First-principles data

| Crystal | Space group | Case | Method | Remark | Result |
|---|---|---|---|---|---|
| O2SeSr4Te | Amm2 | - | HSE | doubtful: the cell and its end members may not have kept one structure | energy of mixing from Sr2OTe and Sr2OSe in the Cmcm structure 7.928 meV/atom |
| SbSc2Se | R-3m | (10-10)-oriented surface, 10.2 Å thick film | HSE | - | work function 3.70 eV |
| C4Hf5N | C2/m | Vac_{Hf}[0] (next to 4 C and 2 N), supercell of 30 atoms | r²SCAN+D3(BJ)-ATM | - | density of states within about 0.4 eV of the Fermi level 0.209 states/eV per atom |
| ordered Ga0.5Al0.5Bi | I-42d | (110)-oriented surface, 4.5 Å thick film | HSE | - | ionization energy 4.83 eV |
| AlGa2GeIn3Sb5 | Fmm2 | far configuration | r²SCAN | - | interaction energy of the pair (negative for attraction) -0.073 eV |
| AlIn6Sb7 | I-4m2 | - | optB88-vdW | - | theoretical gap between filled and empty levels 0.000 eV |
| CeOs2Si2 | I4/mmm | (100)-oriented surface, 6.2 Å thick film | SevenNet-0 (machine-learned potential) | - | surface energy 1.67 J/m2 |
| Cu4K2Se9Y4 | C2/m | Se_{i}[0], supercell of 38 atoms | HSEsol | - | theoretical widest gap near the Fermi level 1.877 eV; theoretical gap between filled and empty levels 1.877 eV |
| RbZn4P3 | R-3m | neutral Zn vacancy (4-fold site), 32-atom cell, from the pure elements | GAM | doubtful: it includes the strain energy of another functional's geometry | formation energy 0.87 eV |
| Cs3RbSSe4Te | Cm | - | HSE | - | energy of mixing from Rb4TeSSe4 and Cs4TeSSe4 in the Cm structure 6.787 meV/atom |
| BaCo2LaO5 | P4/mmm | - | r²SCAN | - | lattice constant a 3.965 Å; lattice constant c 7.538 Å; density 6.643 g/cm³; mean distance to the nearest neighbour 2.107 Å; mean distance from Ba to its 12 nearest neighbours 2.917 Å |
| Be12Au | I4/mmm | Cd substituting for Au, 1 in 4 | AM05 | - | density of states within about 0.4 eV of the Fermi level 0.255 states/eV per atom |